amorphous silicon oxycarbide with 9% C and no H (modelled as Si42C10O64), reaction Si-C + HCl → Si-Cl + H-C of one molecule with one Si-C bond, at one 1.97 Å bond picked for a low transition state, with the attacked Si bonded to 2 O and 2 C, and the leaving C to 4 Si at angles of 84°, 104° and 129° to the bond / r2SCAN on r2SCAN+rVV10 geometries (remark: barely checked against measurements; the glass is a bond-switching model; probably about 0.2 eV too low, to judge by coupled cluster on molecules) / transition-state energy (relative to the free gas and the empty glass): 1.40 eV / activation barrier (from the molecule's lowest state beside the bond): 1.47 eV
hydroxyl-covered (0001) face of hexagonal La2O3 with an areal density of 10.0 OH nm⁻², reaction O-H* + InMe3 → O-InMe2* + CH4 (first ligand exchange), 1.20 nm² supercell / rev-vdW-DF2//r2SCAN+rVV10 (remark: not checked against measurements) / adsorption energy before reaction (negative if bound): -1.31 eV / reaction energy (from the separated reactants to the separated products, at the best site found): -1.89 eV
monoclinic YAl3N4 [Cm, No. 8], Be incorporated on the Y sublattice, alloy with an ordered atomic arrangement / r2SCAN with HSE06 band edges (remark: this method missed its lab check) / highest stable charge: 1 e / lowest stable charge: -1 e
wurtzite zinc oxide [P63mc, No. 186], Sn incorporated on the Zn sublattice, net spin moment: 0 μB for charge +2, 1 μB for charge +1 / HISS (remark: such barriers missed their lab check, and real ones can be far lower) / classical capture barrier from the configuration-coordinate curves (hole capture at charge +1): 1.16 eV